DFT results

1. bare monoclinic HfO2(-111), reaction MgCp2 → Mg(C5H5)* + C5H5* (dissociative adsorption), 1.31 nm² cell: HSE06-D3(BJ)//r2SCAN+rVV10 calculated gap between the highest occupied and lowest unoccupied levels of the unreacted thin slab (surface states included) 5.62 eV, vacuum-referenced highest occupied level of the unreacted slab -7.55 eV, E_LUMO of the slab vs. vacuum (before the step) -1.94 eV, calculated thin-slab band gap including surface states with the products adsorbed 3.95 eV